Computed values

## kalsilite-type KFeSiO4
DFT-PBE results
calculated band gap: 1.74 eV

## Sr2FeAuO6 (C2/m)
r2SCAN+U results
density: 7.06 g/cm³
energy above competing phases: 73 meV/atom

## LiBe6 (P-6m2)
DFT-r2SCAN results
net magnetic moment: 0.00 μB/atom

## PbHg3Br5 (I4/mmm)
r2SCAN+rVV10 results
volume: 30.5 Å³/atom

## CaCu5-type YFe5 (P6/mmm)
DFT-r2SCAN results
density: 6.80 g/cm³
energy above competing phases: 21 meV/atom
cohesive energy: 4.57 eV/atom
states at Fermi level: 0.81 per eV per atom

## Mn5Fe2S8 (Pm)
r2SCAN+rVV10 results
splitting of the conduction edge between the spins: 0.72 eV

## Mg2Au4ZnPb (P63/mmc)
DFT-r2SCAN results
volume: 18.9 Å³/atom

## K3MoF6 (Fm-3m)
DFT-PBE results
net magnetic moment: 0.00 μB/atom

## YPt2In (P6_3/mmc)
DFT-HSE06 results
formation energy: -1.11 eV/atom

## Mg2ScTaO6 (R3)
DFT-r2SCAN results
electronic permittivity by r2SCAN: 4.00

## Gd6IrAg2 (P-62m)
DFT-r2SCAN results
calculated band gap: 0.00 eV

## CsCeS2 (R-3m)
DFT-r2SCAN results
bulk modulus: 39 GPa

## U4P5S3 (I4mm)
DFT-r2SCAN results
remark: the magnetic order is undecided
net magnetic moment: 0.81 μB/atom

## NaFeZr2F11 (C2/m)
DFT-r2SCAN results
net magnetic moment: 0.00 μB/atom

## Tl2AgAlF6 (Fm-3m)
DFT-HSE06 results
calculated least direct gap: 5.02 eV
density: 6.87 g/cm³
energy above competing phases: -21 meV/atom

## K2PtTe (P6_3/mmc)
DFT-r2SCAN results
volume: 35.0 Å³/atom

## Fe2GeO5 (P-1)
r2SCAN+U results
volume: 12.1 Å³/atom

## Cs2P4Se11 (C2)
r2SCAN+rVV10 results
formation energy: -0.41 eV/atom

## B1 CsBr
r2SCAN+rVV10 results
density: 3.75 g/cm³
cohesive energy: 3.15 eV/atom
expt.: CsBr (Pm-3m): cohesive energy 141.9 kcal/mol; CsBr (cubic, Pm-3m): density 4.44 g/cm³

## Cu5Ti2I13 (P1)
DFT-HSE06 results
calculated band gap: 0.96 eV

## RhTeCl (P-3m1)
r2SCAN+rVV10 results
calculated excess of a free layer's least direct gap over its band gap: 0.14 eV
depth of a free layer's highest filled level below the vacuum's: 6.36 eV
step in the vacuum level across a free layer: 1.32 eV
calculated excess of a free layer's band gap over the crystal's: 0.90 eV
net moment of a free layer: 0 μB per nm²

## CsNbSe3 (Cmc2_1)
r2SCAN+rVV10 results
formation energy: -1.17 eV/atom

## Cs2NaLaAs2 (Ibam)
DFT-HSE06 results
calculated least direct gap: 1.80 eV

## Heusler Ni2VSn (Fm-3m)
DFT-PBEsol results
density: 8.99 g/cm³
states at Fermi level: 1.15 per eV per atom